Calculated properties

Compound, Space group, System, Theory, Result
GaBAsSb, R3m, -, PBE, Fermi-surface average of v_F 9.107 10⁵ m/s
pyrite-type ruthenium disulfide, "Pa3̄, #205", P1 starting geometry, PET-OMat-S+D3(BJ) (machine-learned potential), relative energy (pyrite phase = 0) 0.000 meV per atom
1T-zirconium diselenide, -, cell parameters taken from SnSe₂, LDA, Hill shear modulus 25.47 GPa; isotropic Young's modulus in the Voigt–Reuss–Hill (VRH) scheme 60.84 GPa; C11 105.0 GPa; C12 17.28 GPa; C13 8.87 GPa; C33 45.12 GPa
GeSi₃O₈, "C2, #5", -2.4% isotropic strain within the (001) plane, r²SCAN, hole effective mass m_h* harmonically averaged over directions 2.406 m_0